With DFT-r2SCAN, we obtain for orthorhombic Hf1 O5 Y2 (Cmcm, #63) an electronic dielectric constant of 3.57, an ionic contribution to the dielectric constant of 7.89, an optical refractive index of 1.89, a double refraction of 0.040, a sub-gap reflectivity R of 0.095 and an electronic polarisability of 13.7 Å³ per formula unit.
Calculations on hexagonal ZnTe (P6_3mc, #186) with r2SCAN and r2SCAN+rVV10 yield an electronic dielectric constant of 7.64, an ionic contribution to the dielectric constant of 2.34, an optical refractive index of 2.76, a double refraction of 0.029, a sub-gap reflectivity R of 0.220 and an electronic polarisability of 9.25 Å³ per formula unit. Experimentally, ZnTe (F-43m) has an electronic permittivity of 7.3 (optical dielectric constant). Experimentally, ZnTe (cubic, F-43m) has a refractive index of 2.684 (at 10000 nm).
With DFT-HSE06, we obtain for tetragonal Al2 Ca1 Te4 (P4/nbm, #125) an electronic dielectric constant of 7.08, an optical refractive index of 2.66, a double refraction of 0.272, a sub-gap reflectivity R of 0.206 and an electronic polarisability of 35.0 Å³ per formula unit.
Calculations on FeCr2TiO6 (P1) with r2SCAN+U and HSE06 yield an electronic dielectric constant of 5.39, an ionic contribution to the dielectric constant of 10.2, an optical refractive index of 2.32, a double refraction of 0.061, a sub-gap reflectivity R of 0.158 and an electronic polarisability of 14.4 Å³ per formula unit.
Calculations on spinel MgSc2Se4 (Fd-3m, #227) with DFT-HSE06 yield an electronic dielectric constant of 6.15, an optical refractive index of 2.48, a double refraction of 0.000, a sub-gap reflectivity R of 0.181 and an electronic polarisability of 26.3 Å³ per formula unit.
With DFT-r2SCAN, we obtain for Bi2TeO6 (P21/c) an electronic dielectric constant of 4.17, an ionic contribution to the dielectric constant of 9.97, an optical refractive index of 2.04, a double refraction of 0.115, a sub-gap reflectivity R of 0.117 and an electronic polarisability of 17.9 Å³ per formula unit.
Calculations on tetragonal Hf1 La2 N2 S2 (I4/mmm, #139) with DFT-r2SCAN yield an electronic dielectric constant of 8.01, an optical refractive index of 2.83, a double refraction of 0.079, a sub-gap reflectivity R of 0.228, an electronic polarisability of 22.2 Å³ per formula unit and a largest ω_LO among the polar modes of 663 1/cm.
Calculations on monoclinic Ge2 Hf1 O6 (C2/c, #15) with DFT-r2SCAN yield an electronic dielectric constant of 3.19, an ionic contribution to the dielectric constant of 4.97, an optical refractive index of 1.79, a double refraction of 0.051, a sub-gap reflectivity R of 0.080 and an electronic polarisability of 12.7 Å³ per formula unit.
Calculations on orthorhombic Be1 Te2 Zn1 (Pmn2_1, #31) with DFT-HSE06 yield an electronic dielectric constant of 7.10, an optical refractive index of 2.66, a double refraction of 0.027, a sub-gap reflectivity R of 0.206 and an electronic polarisability of 16.1 Å³ per formula unit.
Calculations on MgHgS2 (P-4m2) with DFT-r2SCAN yield an electronic dielectric constant of 5.64, an ionic contribution to the dielectric constant of 6.58, an optical refractive index of 2.37, a double refraction of 0.077, a sub-gap reflectivity R of 0.166 and an electronic polarisability of 14.1 Å³ per formula unit.
With DFT-r2SCAN, we obtain for cubic S1 Se7 Zn8 (F-43m, #216) an electronic dielectric constant of 6.28, an ionic contribution to the dielectric constant of 3.10, an optical refractive index of 2.51, a double refraction of 0.000, a sub-gap reflectivity R of 0.185 and an electronic polarisability of 54.4 Å³ per formula unit.
With DFT-HSE06, we obtain for monoclinic Ba2 N15 Rb1 (P2/c, #13) an electronic dielectric constant of 2.91, an optical refractive index of 1.71, a double refraction of 0.119, a sub-gap reflectivity R of 0.068 and an electronic polarisability of 26.8 Å³ per formula unit.
With DFT-HSE06, we obtain for monoclinic Bi1 O13 P3 Sr4 (P2_1/m, #11) an electronic dielectric constant of 2.96, an optical refractive index of 1.72, a double refraction of 0.031, a sub-gap reflectivity R of 0.070 and an electronic polarisability of 28.1 Å³ per formula unit.
With r2SCAN+U+rVV10 and HSE06, we obtain for CoAuF6 (P-1) an electronic dielectric constant of 2.92, an ionic contribution to the dielectric constant of 3.28, an optical refractive index of 1.71, a double refraction of 0.220, a sub-gap reflectivity R of 0.068 and an electronic polarisability of 9.70 Å³ per formula unit.
Calculations on rhombohedral Gd1 S2 Tl1 (R-3m, #166) with r2SCAN+rVV10 and HSE06 yield an electronic dielectric constant of 6.44, an ionic contribution to the dielectric constant of 15.1, an optical refractive index of 2.54, a double refraction of 0.093, a sub-gap reflectivity R of 0.189 and an electronic polarisability of 16.2 Å³ per formula unit.
Calculations on monoclinic P1 Ru1 S1 (P2_1/c, #14) with DFT-r2SCAN yield an electronic dielectric constant of 17.0, an ionic contribution to the dielectric constant of 6.28, an optical refractive index of 4.13, a double refraction of 0.118, a sub-gap reflectivity R of 0.372 and an electronic polarisability of 9.07 Å³ per formula unit.
Calculations on cubic As1 Ca3 Cl3 (Pm-3m, #221) with r2SCAN and r2SCAN+rVV10 yield an electronic dielectric constant of 4.12, an ionic contribution to the dielectric constant of 5.20, an optical refractive index of 2.03, a double refraction of 0.000, a sub-gap reflectivity R of 0.116 and an electronic polarisability of 22.7 Å³ per formula unit.
Calculations on monoclinic C3 Na2 O2 (C2/c, #15) with DFT-r2SCAN yield an electronic dielectric constant of 2.57, an ionic contribution to the dielectric constant of 2.84, an optical refractive index of 1.60, a double refraction of 0.280, a sub-gap reflectivity R of 0.053 and an electronic polarisability of 7.64 Å³ per formula unit.
With DFT-HSE06, we obtain for Ba4ZrSe6 (R-3c) an electronic dielectric constant of 5.96, an optical refractive index of 2.44, a double refraction of 0.006, a sub-gap reflectivity R of 0.175 and an electronic polarisability of 51.7 Å³ per formula unit.
With DFT-HSE06, we obtain for triclinic Ca1 P1 S4 (P-1, #2) an electronic dielectric constant of 4.18, an optical refractive index of 2.04, a double refraction of 0.196, a sub-gap reflectivity R of 0.118 and an electronic polarisability of 18.4 Å³ per formula unit.
Calculations on Ba2La2O5 (Pnma) with DFT-r2SCAN yield an electronic dielectric constant of 3.83, an ionic contribution to the dielectric constant of 18.2, an optical refractive index of 1.96, a double refraction of 0.010, a sub-gap reflectivity R of 0.105 and an electronic polarisability of 21.6 Å³ per formula unit.
With DFT-HSE06, we obtain for K3GaO3 (C2/m) an electronic dielectric constant of 2.65, an optical refractive index of 1.63, a double refraction of 0.060, a sub-gap reflectivity R of 0.057 and an electronic polarisability of 10.5 Å³ per formula unit.
With DFT-HSE06, we obtain for tetragonal Ca1 O2 S1 Sn1 (P4mm, #99) an electronic dielectric constant of 4.20, an optical refractive index of 2.05, a double refraction of 0.158, a sub-gap reflectivity R of 0.119 and an electronic polarisability of 10.5 Å³ per formula unit.
With DFT-r2SCAN, we obtain for orthorhombic Ag1 Bi1 Ca2 S4 (Fmm2, #42) an electronic dielectric constant of 9.13, an ionic contribution to the dielectric constant of 36.5, an optical refractive index of 3.02, a double refraction of 0.318, a sub-gap reflectivity R of 0.253 and an electronic polarisability of 32.1 Å³ per formula unit.